Simulation summary

## MgP2 (space group I4_122)
r²SCAN results
remark: without LO-TO splitting
highest zone-center phonon frequency: 431 cm-1

## aluminium niobate (space group F-43m)
r²SCAN results
mean electron effective mass: 2.39 m_e

## CdTe5 (space group P2/m)
AM05 results
formation energy: -0.07 eV/atom

## Cu2SiO3 (space group Cmc21), +1.6% biaxial strain in the (100) plane
rVV10 results
strain normal to the (100) plane: -2.289 %

## Hf2VS2Se3Te (space group Cm)
rVV10 results
net magnetic moment: 0.14 μB/atom

## ScNb2Si (space group P4/mmm), on the lattice of ScNb2Al
BEEF-vdW results
density of states within about 0.2 eV of the Fermi level: 0.887 states/eV per atom

## Ta6C5 (space group C2/m)
vdW-DF3-opt2 results
density of states within about 0.4 eV of the Fermi level: 0.322 states/eV per atom

## SrNa2SiTe4 (space group I-42m)
PBEsol results
calculated band gap: 0.99 eV

## Mo2SiGe (space group Cmmm)
LDA results
density of states within about 0.2 eV of the Fermi level: 0.811 states/eV per atom
mean Fermi velocity: 5.392 10⁵ m/s

## Ti2Pt2GePb (space group R3m)
r²SCAN results
lowest optical phonon at the zone centre (negative if imaginary): 73.72 cm⁻¹

## TiZn2Si (space group P4/mmm), -2% biaxial strain in the (001) plane
MACE-MPA-0 (machine-learned potential) results
volume: 14.0 Å³/atom

## CuGaC4P4 (space group P-43m)
PBEsol results
static dielectric constant: 4.3

## TiRhCu4 (space group F-43m)
HSE06 results
calculated band gap: 0.00 eV

## AgO2F6 (space group P-1), at 1 GPa
HSE06+D3(BJ) results
remark: doubtful: the cell isn't fully relaxed
volume: 12.9 Å³/atom

## Cd3Zn3SeTe5 (space group P3m1), +2% uniaxial strain along [0001]
HSE06 results
calculated band gap: 1.09 eV

## Na2PdF6 (space group P-3m1)
r²SCAN results
remark: without LO-TO splitting
highest zone-center phonon frequency: 606 cm-1